* SnTl2Se2O8 (R-3m): LDA electron effective mass m* 0.51 mₑ
* ZnHg2CdTe2S2 (Cm, monoclinic): r²SCAN (remark: doubtful: the gap is so narrow that the bands may be inverted) electron effective mass m* 0.05 mₑ
* ZnCdTl2F6 (P4/mmm, tetragonal): r²SCAN+SOC electron effective mass m* 0.53 mₑ
* Sr4SSe3 (P4/mmm): PBEsol (remark: doubtful) electron effective mass m* 0.38 mₑ
* CaLi2OTe (P4/mmm, tetragonal): r²SCAN+D4 electron effective mass m* 0.32 mₑ
* BiLi2RbCl6 (R-3, rhombohedral): PBEsol electron effective mass m* 0.96 mₑ
* In2HgCu2Se4S (Cm, monoclinic): HSE06 electron effective mass m* 0.07 mₑ
* Cd6Te5Se (P31m, trigonal): WC electron effective mass m* 0.05 mₑ
* In2CS (I-42d, tetragonal): r²SCAN electron effective mass m* 0.09 mₑ
* MgCs2ICl3 (Immm, orthorhombic): r²SCAN electron effective mass m* 0.41 mₑ
* Al2Ga3Sb2As3 (Cm): r²SCAN electron effective mass m* 0.20 mₑ
* Y3NO3 (R-3m, rhombohedral): PBEsol electron effective mass m* 0.55 mₑ
* AlGa2P2N (I-4m2, tetragonal): r²SCAN electron effective mass m* 0.20 mₑ
* AuBaSeF (P4/nmm, tetragonal): r²SCAN electron effective mass m* 0.31 mₑ
* BiScSr2O6 (I4/m, tetragonal): PBEsol electron effective mass m* 0.53 mₑ
* rock-salt KCl (Fm-3m), on the lattice of TlCl: LDA electron effective mass m* 0.42 mₑ [expt.: unstrained KCl (Fm-3m): electron mass 0.922 m_e (polaron mass, low temperature, cyclotron resonance)]
* GaAgRbF5 (Pmmm, orthorhombic): LDA electron effective mass m* 0.58 mₑ
* InSc3O4Cl2Br2 (Fmm2, orthorhombic): HSE06+D3(BJ) electron effective mass m* 0.67 mₑ
* Al4BP5 (R3m, rhombohedral): HSE06 (remark: doubtful) electron effective mass m* 0.23 mₑ
* CsFr2H3 (I4/mmm, tetragonal): LDA+SOC electron effective mass m* 0.35 mₑ
* Al2LaYO6 (R-3, rhombohedral): LDA electron effective mass m* 0.54 mₑ
* Cd2PbTe3 (Imm2, orthorhombic): r²SCAN electron effective mass m* 0.28 mₑ
* ScGaInAsS3 (Cm, monoclinic): SCAN+rVV10 (remark: doubtful) electron effective mass m* 0.24 mₑ
* LiSrAs (P-6m2, hexagonal): PBEsol electron effective mass m* 0.79 mₑ
* Li2RbCsTe2 (P4mm, tetragonal): optB88-vdW electron effective mass m* 0.24 mₑ
* LiRbTe (P-6m2, hexagonal): HSE06 electron effective mass m* 0.27 mₑ
* InAuTe2 (P1, triclinic): r²SCAN electron effective mass m* 0.39 mₑ
* NbZnLaCaO6 (P1, triclinic): HSE06 (remark: doubtful) electron effective mass m* 1.50 mₑ
* Ag2RbFrTe2 (P-3m1, trigonal): HISS electron effective mass m* 0.14 mₑ
* SnAg2CdS4 (I-4, tetragonal): WC electron effective mass m* 0.09 mₑ
* ZnAgKS2 (P2/c, monoclinic): LDA electron effective mass m* 0.34 mₑ
* Ba2AsI (R3m, rhombohedral): PBEsol electron effective mass m* 0.54 mₑ